Compound & Space group & Theory & Direction-averaged CLTE (PBEsol, full QHA, T = 300 K) [×10⁻⁶ K⁻¹] & Absolute ratio of negative- to positive-Grüneisen mode contributions to thermal expansion at 300 K (PBEsol) [%] \\
\hline
hexagonal Hg1 Pd1 & P6$_{3}$/mmc, #194 & PBEsol & 19.9 & 0.00 \\
takedaite (calcium orthoborate) & - & PBEsol & 19.7 & 0.00 \\